Calculated properties

Within rev-vdW-DF2, the band of the Ge-H stretch of GeH2 bonded to two Si (the lower in wavenumber of 2 such; one mode per cell) at the reacting site before the step Cl* + H* → HCl(g) (with both atoms from the first of two neighbouring top atoms that aren't dimerised (SiH-Cl and GeH-H); each site atom also has an outer H) on otherwise H-covered Si(001)-2×1 (2.4 nm² cell) (remark: not checked against measurements) is found to have an infrared intensity (per cell, field normal to the surface) of 4.9 km/mol.